DFT-PBE gives a (100) film of Ga4AlP5 (about 9 Å thick ({310} on the underlying cubic axes), with In for the outermost Ga) an E_vac − E_CBM of 3.2 eV.
DFT-PBE gives a (110) film of BP (about 10 Å thick) an ionization potential (IP) of 5.4 eV.
SCAN gives a (100) film of In3PAsSb (about 9 Å thick ({100} on the underlying tetragonal axes), with N for the outermost As) a workfunction of 4.9 eV.
DFT-PBE predicts that Al4P3N (P-43m) has a longitudinal wave speed cL in a polycrystal of 8.329 km s⁻¹, a S-wave velocity of the polycrystalline material of 4.791 km s⁻¹ and a Debye characteristic temperature from elastic data of 607.1 K.
MACE-MPA-0 (machine-learned potential) predicts that Mg3TeSe2 (Cmc21) has a K0 of 43 GPa.
DFT-r2SCAN gives HfTiV2O8 (P1) a magnetic moment per atom of 0.2 μB per atom.
PBE+rVV10L predicts that a sheet of 3R-MoSSe (R3m) (2 layers) (remark: doubtful) has an ionization potential (IP) of 5.9 eV.
DFT-r2SCAN gives ordered Sc0.6In0.4N (C2/m) (remark: doubtful) an orientationally averaged effective hole mass (harmonic average) of 0.530 m₀.